First-principles data

Task: estimate the TPSS result for ordered Hf0.5Zr0.5Re2 (F-43m, #216).
Answer: ΔEf -0.3 eV/atom

Task: estimate the PET-MAD-S 1.6 (machine-learned potential) result for AgTi5 (P-6m2).
Answer: ΔEf 0.0 eV/atom